Simulation summary

[PBEsol] Ba2Rh [P-3m1], neutral C interstitial defect, 36-atom cell: electronic density of states near the Fermi level (within about 0.4 eV) = 0.608 states/eV per atom
[N12] Br2ITi [Cmcm] (remark: doubtful: the cell's symmetry or starting geometry may have kept it from a lower structure): electronic density of states near the Fermi level (within about 0.4 eV) = 1.154 states/eV per atom, spin polarisation of the electronic states near the Fermi level = 14.64 %, maximum local spin moment = 0.127 μB
[r²SCAN+SOC] Al8Ga2V [P-1], Tl atom occupying a Ga lattice site, 1 in 6: electronic density of states near the Fermi level (within about 0.4 eV) = 0.398 states/eV per atom
[optB88-vdW] YPb3 [Pm-3m]: electronic density of states near the Fermi level (within about 0.4 eV) = 0.576 states/eV per atom, G_VRH = 8.70 GPa, isotropic Young's modulus in the Voigt–Reuss–Hill (VRH) scheme = 24.65 GPa, elastic modulus C11 = 53.12 GPa, elastic modulus C12 = 46.75 GPa, elastic modulus C44 = 16.59 GPa
[r2SCAN] MnPPd [P4/nmm], neutral P vacancy, 24-atom cell: electronic density of states near the Fermi level (within about 0.4 eV) = 0.386 states/eV per atom, spin polarisation of the electronic states near the Fermi level = -32.54 %, total spin magnetic moment of the cell = 20 μB, maximum local spin moment = 2.856 μB
[PBEsol] La5SnZn2 [I4/mcm]: electronic density of states near the Fermi level (within about 0.4 eV) = 1.260 states/eV per atom
[PBEsol] AgIr14Ta12 [Fmm2]: electronic density of states near the Fermi level (within about 0.4 eV) = 0.681 states/eV per atom
[LDA] Ti3NSe [Cmcm]: electronic density of states near the Fermi level (within about 0.4 eV) = 0.643 states/eV per atom
[HSE06] Au5Ge6Pd3Sn2Sr4 [Fmm2]: electronic density of states near the Fermi level (within about 0.4 eV) = 0.387 states/eV per atom
[PBEsol] famatinite-type Cu3SbSe4, Re atom occupying a Sb lattice site, 1 in 4: electronic density of states near the Fermi level (within about 0.4 eV) = 0.384 states/eV per atom
[PBEsol] CoIn2Sc3 [P4/mmm], neutral Sc vacancy (12-fold site), 24-atom cell (remark: doubtful): electronic density of states near the Fermi level (within about 0.4 eV) = 0.639 states/eV per atom
[optB86b-vdW] Hf3MgPd4 [P4/mmm]: electronic density of states near the Fermi level (within about 0.4 eV) = 0.829 states/eV per atom
[PBEsol] CMoN2Nb2 [P3m1], neutral Mo vacancy, 24-atom cell: electronic density of states near the Fermi level (within about 0.4 eV) = 0.388 states/eV per atom
[r²SCAN+D3(BJ)] MoNb2Se6 [P-1]: electronic density of states near the Fermi level (within about 0.4 eV) = 0.336 states/eV per atom
[HSE06] Hf2Pd [Fd-3m], neutral Hf vacancy (6-fold site), 24-atom cell: electronic density of states near the Fermi level (within about 0.4 eV) = 0.735 states/eV per atom
[HSEsol] Cu2GeNi2SiZn4 [P2/m]: electronic density of states near the Fermi level (within about 0.4 eV) = 0.199 states/eV per atom, mixing energy relative to CuNiZn2Ge and CuNiZn2Si in the P2/m structure = -1.502 meV per atom
[HSE12] C4Hf8N3 [C2/m], Nb atom occupying a Hf lattice site (next to 4 C and 1 N), 1 in 16: electronic density of states near the Fermi level (within about 0.4 eV) = 0.172 states/eV per atom
[r²SCAN+rVV10] Ni6Cu7Al [Amm2]: electronic density of states near the Fermi level (within about 0.4 eV) = 0.792 states/eV per atom, spin polarisation of the electronic states near the Fermi level = -40.07 %, maximum local spin moment = 0.571 μB
[rVV10] Co3NiS6Se2 [C2/m]: electronic density of states near the Fermi level (within about 0.4 eV) = 0.684 states/eV per atom, mixing energy relative to Co3NiSe8 and Co3NiS8 in the C2/m structure = 5.037 meV per atom
[r2SCAN] HfTiTa2Ge2 [I4mm]: electronic density of states near the Fermi level (within about 0.4 eV) = 0.494 states/eV per atom, G_VRH = 65.13 GPa, isotropic Young's modulus in the Voigt–Reuss–Hill (VRH) scheme = 172.2 GPa, elastic modulus C11 = 205.6 GPa, elastic modulus C12 = 174.9 GPa, elastic modulus C13 = 92.27 GPa
[PBEsol] Co3Cu2Ru [Amm2]: electronic density of states near the Fermi level (within about 0.4 eV) = 1.069 states/eV per atom, spin polarisation of the electronic states near the Fermi level = -22.19 %, maximum local spin moment = 1.474 μB
[LDA] Ge3Pb [I-42d]: electronic density of states near the Fermi level (within about 0.4 eV) = 0.118 states/eV per atom
[r²SCAN+rVV10] Al5CuRh4 [P4/mmm], Co atom occupying a Rh lattice site (site 2 of 2), 1 in 16: electronic density of states near the Fermi level (within about 0.4 eV) = 0.251 states/eV per atom
[rev-vdW-DF2] HfTi2Te6 [P-31c]: electronic density of states near the Fermi level (within about 0.4 eV) = 0.512 states/eV per atom
[optB88-vdW] Al3Pd [Pnma], neutral Pd vacancy, 32-atom cell: electronic density of states near the Fermi level (within about 0.4 eV) = 0.302 states/eV per atom
[optB88-vdW] Ag8Sn [I4/mmm] (remark: doubtful): electronic density of states near the Fermi level (within about 0.4 eV) = 0.259 states/eV per atom
[N12] IrLa2Pd3Sn4 [P-4m2], neutral Sn vacancy (site 1 of 3), 30-atom cell (remark: doubtful: the cell's symmetry or starting geometry may have kept it from a lower structure): electronic density of states near the Fermi level (within about 0.4 eV) = 0.704 states/eV per atom
[SG4] Yb2Ni12P7 [P-6], Se substituting for P (3-fold site), 1 in 14 (remark: doubtful: the average over energy may be far from the value at the Fermi level itself, and can even change the other way): electronic density of states near the Fermi level (within about 0.4 eV) = 0.608 states/eV per atom
[PBEsol] Sc4Au2CuGa [R-3m]: electronic density of states near the Fermi level (within about 0.4 eV) = 0.807 states/eV per atom
[r2SCAN] B2Co3Mn [Fmm2], neutral B vacancy, 36-atom cell: electronic density of states near the Fermi level (within about 0.4 eV) = 0.628 states/eV per atom, spin polarisation of the electronic states near the Fermi level = -24.59 %, total spin magnetic moment of the cell = 39.93 μB, maximum local spin moment = 3.081 μB
[optPBE-vdW] NiSb4SnTi10 [C2]: electronic density of states near the Fermi level (within about 0.4 eV) = 1.083 states/eV per atom
[HSE06] Co2Ga2Y [I4/mmm], Lu atom occupying an Y lattice site, 1 in 5: electronic density of states near the Fermi level (within about 0.4 eV) = 0.349 states/eV per atom